Q: What does r²SCAN+rVV10 give for HBr on the bare iridium (111) surface (associative (non-dissociative) adsorption at 0.98 nm⁻²) (remark: at best metastable, as a reacted form is lower in r2SCAN+rVV10)?
A: The shortest bond from adsorbate Br to surface Ir is 2.65 Å and the largest change in Br-H bond length on adsorption is 0.017 Å.